First-principles data

trigonal intermetallic Mg3RhCu2 [No. 164] / DFT (r2SCAN) / electronic DOS in a window of about ±0.2 eV centered on the Fermi energy: 0.373 states/eV per atom
orthorhombic barium gold germanide BaAuGe2 [No. 63], (100) face, film 11.8 angstroms in thickness / DFT (LDA) / electronic DOS in a window of about ±0.2 eV centered on the Fermi energy: 0.501 states/eV per atom
TaMn2S6 [C2/m], sheet, 1 layer / DFT (LDA) / electronic DOS in a window of about ±0.2 eV centered on the Fermi energy: 0.444 states/eV per atom / spin polarisation near the Fermi level: -78.55 % / maximum spin magnetic moment on a single atom: 2.497 Bohr magnetons
tetragonal barium scandium oxide Ba2ScO4 [No. 139], (100) face, film 4.1 angstroms in thickness / WC / electronic DOS in a window of about ±0.2 eV centered on the Fermi energy: 1.086 states/eV per atom
SrPtAuSn2 [P4/nmm] / DFT (PBEsol) (remark: doubtful) / electronic DOS in a window of about ±0.2 eV centered on the Fermi energy: 0.385 states/eV per atom
tetragonal ordered Mg0.8Zn0.2In [No. 123], (110) face, film 6.7 angstroms in thickness / BEEF-vdW (remark: doubtful) / electronic DOS in a window of about ±0.2 eV centered on the Fermi energy: 0.500 states/eV per atom
Zr5Ru [C2/m], (100) surface, 10.2 Å film / DFT (PBEsol) / electronic DOS in a window of about ±0.2 eV centered on the Fermi energy: 1.354 states/eV per atom
orthorhombic gold difluoride [No. 64], sheet, 1-layer / r2SCAN+D3(BJ) / electronic DOS in a window of about ±0.2 eV centered on the Fermi energy: 0.605 states/eV per atom
TaW3, (010) film, about 9 Å thick ({110} on the underlying cubic axes) / SCAN+rVV10 / electronic DOS in a window of about ±0.2 eV centered on the Fermi energy: 0.632 states/eV per atom
tetragonal intermetallic PdNi2Al3 [No. 123], (101) face, film 13.8 angstroms in thickness / DFT (r2SCAN) / electronic DOS in a window of about ±0.2 eV centered on the Fermi energy: 0.442 states/eV per atom
Au7CuAl2 [I4/mmm] / DFT (r2SCAN) / electronic DOS in a window of about ±0.2 eV centered on the Fermi energy: 0.282 states/eV per atom
tetragonal intermetallic NbAu2Ag [No. 123], (110) face, film 4.1 angstroms in thickness / DFT (r2SCAN) / electronic DOS in a window of about ±0.2 eV centered on the Fermi energy: 0.707 states/eV per atom
tetragonal LaRhPdSbAs [No. 129] / DFT (r2SCAN) / electronic DOS in a window of about ±0.2 eV centered on the Fermi energy: 0.405 states/eV per atom
rhombohedral intermetallic FeCu2Al4 [No. 166], (0001) face, film 13.2 angstroms in thickness / WC / electronic DOS in a window of about ±0.2 eV centered on the Fermi energy: 0.412 states/eV per atom / spin polarisation near the Fermi level: 34.07 % / maximum spin magnetic moment on a single atom: 0.672 Bohr magnetons
orthorhombic uranium molybdenum carbide UMoC2 [No. 62], (001) face, film 16.5 angstroms in thickness / rVV10 / electronic DOS in a window of about ±0.2 eV centered on the Fermi energy: 1.088 states/eV per atom
Ir5Rh4Co [P4/mmm], (110) surface, 7.6 Å film / hybrid DFT (HSE06) / electronic DOS in a window of about ±0.2 eV centered on the Fermi energy: 0.650 states/eV per atom / spin polarisation near the Fermi level: -12.97 % / maximum spin magnetic moment on a single atom: 2.369 Bohr magnetons